DFT results

fluorite-type nickel disilicide, [110]–[001] shear strain: +6.75%; optB88-vdW (remark: without LO-TO splitting); highest-frequency Γ mode without LO–TO splitting 324 1/cm
intermetallic Ta3Mg in P4/mmm; r²SCAN; mass density 12.69 g cm⁻³; mean nearest-neighbor separation 2.851 Å; cell parameter a 3.382 Å; unit-cell edge length c 6.489 Å; Mg-site bond length averaged over the 14 nearest neighbours 3.129 Å
titanium hafnium boride TiHfB2 in Amm2; r²SCAN; mean atomic volume 12 Å³ per atom
magnesium manganese nickel carbide MgMnNi2C in P4/mmm; PET-OMat-S (machine-learned potential) (remark: not the ground state; without LO-TO splitting); highest-frequency Γ mode without LO–TO splitting 628 1/cm
GeB in Iba2; HSE06; computed bandgap 0.0 eV
InGa2B2P5 in R3m; r²SCAN (remark: without LO-TO splitting); highest-frequency Γ mode without LO–TO splitting 732 1/cm
intermetallic V2RhGa in P4/mmm; PBEsol (remark: doubtful: the cell is unstable against strain in DFT); C11 216.2 GPa; C12 240.7 GPa; C13 172.4 GPa; C33 286.3 GPa; C44 96.39 GPa
calcium hafnium zirconium phosphide Ca2HfZrP4 in P2/m; MACE-MPA-0 (machine-learned potential); mean atomic volume 21 Å³ per atom